Calculated properties

GaP (F-43m) with S on 3.12% of the P sites (7.7×10²⁰ cm⁻³), periodic array of neutral dopants, at the undoped r2SCAN lattice, no spin-orbit coupling | TASK on r2SCAN geometries (remark: not checked against measurements) | energy of the L valley above the CBM (undoped) 0.232 eV | doping-induced change in the conduction valley offset E_L − E_c 0.039 eV | height of the zone-center valley above the bottom of the conduction band in the pure host 0.797 eV | doping-induced change in the conduction valley offset E_Γ − E_c -0.041 eV
a free-standing (0001) film of 7 cation layers cut from wurtzite (P63mc) ZnO, 2×2 cell, with 2 × (OH⁻ added on the positive face and H⁺ added on the negative face), doped with 1 Mg for Zn per 36 Å² cell, dopants in the outermost cation layer at the polarization's positive face | r2SCAN+rVV10 (remark: not checked against measurements) | mean doping-induced bond-vector change in cation layer 7 from the positive polar face 0.00 Å